{"compound": "Si dangling bond (backed by three O) with added NH2 near the interface of SiO2 on Si0.5Ge0.5(001) strained to Si", "system": "3.2 Å into the amorphous SiO2 from interface 2", "method": "hybrid DFT (HSE06)", "remark": "one site in one model; the site was built around H, so may be tight; a lower structure may be missing; its depth differs with its charge; not checked against measurements", "free-radical NH2 binding energy (positive for binding), total charge 0 unchanged [eV]": 4.98, "Eb(NH2) relative to the isolated NH2 radical, Eb > 0 if bound, EF = EV of Si0.5Ge0.5 [eV]": 4.98, "E_bind (gas-phase NH2 radical reference, >0 = bound), EF at midgap of Si0.5Ge0.5 [eV]": 4.98, "ΔEb (positive if bound) relative to a free NH2 radical for EF = E_CBM(Si0.5Ge0.5) [eV]": 4.98}
{"compound": "breaking of the Mo-O bond in a cluster model of MoO3, MoO2(OH)-OMoO2OH, on reaction with H2PO4⁻ in the aqueous phase", "system": "3 further explicit waters, etchant at 1 mol/L, a path on which the metal first binds the new group", "method": "ωB97M-V/C-PCM//B3LYP-D4", "remark": "this method missed its lab check; includes the metal's uptake of water; the metal may hold too few waters; forms with a further bridge, which can be much lower, were left out", "Gibbs free energy of the product complex relative to the separated reactants at 25 °C [kJ mol⁻¹]": -64.5}
{"compound": "wurtzite zinc(II) oxide", "system": "(Ag(Zn)–V(Zn)) defect complex, charge +1, spin 1, about C1 symmetry, nucleus: O with 3 Zn at 1.92 to 1.93 Å, 3.45 Å from the atom with the most spin", "method": "PBEsol on HSE06 geometries", "remark": "the ground state is unsure", "¹⁷O hyperfine coupling (Axx + Ayy + Azz)/3 [MHz]": -2.31, "¹⁷O dipolar hyperfine coupling T (A∥ = a_iso + 2T) [MHz]": -6.51, "CQ(¹⁷O) [MHz]": 1.54, "atomic spin population (Voronoi partitioning) [electrons]": 0.103}
{"compound": "hydroxylated (-111) face of monoclinic-phase ZrO2 with bridge-bonded OH at an areal density of 4.5 nm⁻²", "system": "band of the bend of OH bonded to Hf and Zr (mixed with the Hf-O stretch of OH bonded to Hf and Zr; the lower in wavenumber of 2 such; one mode per cell) at the reacting site after the step O-H* + HfCl4 → O-HfCl3* + HCl, 1.3 nm² cell", "method": "r²SCAN+rVV10", "remark": "such values missed their lab check in r2SCAN+rVV10; the product may have lower forms", "wave number (harmonic) [cm-1]": 486}
{"compound": "a-InZnO (In:Zn = 1:1)", "system": "Zn atom (bonded to 5 O at 1.90 to 2.43 Å), defect-free, quenched sample 5", "method": "DFT (r2SCAN)", "remark": "such values missed their lab check; a learned potential made the glass", "C_Q(⁶⁷Zn) [MHz]": 22.5, "asymmetry parameter η of the electric field gradient tensor": 0.86}
{"compound": "a free-standing (111) film of 6 cation layers cut from polar orthorhombic (Pca21) ZrO2", "system": "polar axis c, with 1 × (OH⁻ added on the positive face and H⁺ added on the negative face), doped with 1 Si for Zr per 46 Å² cell, dopants in the middle layers", "method": "LDA on r²SCAN+rVV10 geometries", "remark": "not checked against measurements", "solution energy with α-cristobalite consumed and monoclinic ZrO2 released [eV per Si]": 1.937}
{"compound": "baddeleyite-type hafnium dioxide", "system": "(C(O)–La(Hf)) defect complex, on the O site with 4 Hf neighbours at a mean 2.20 Å, net spin 1 μB at charge 0 and 0 μB at charge -1", "method": "DFT (r2SCAN)", "remark": "the host also self-traps holes; such barriers missed their lab check, and real ones can be far lower", "classical hole trapping barrier from configuration-coordinate potential energy curves, defect charge -1 before capture [eV]": 0.53, "nonradiative hole capture barrier in the Marcus approximation, charge state -1 before capture [eV]": 0.48}
{"compound": "[Y(C3H2O4)2(H2O)5]⁻ anion in water", "system": "square antiprismatic, singlet, ligand bound by 3 carboxyl O; ligand, in any protonation state: malonate", "method": "ωB97M-V/SMD//B3LYP-D4 with 12 explicit outer waters", "net IAO charge on the outer-sphere waters [e]": -0.11}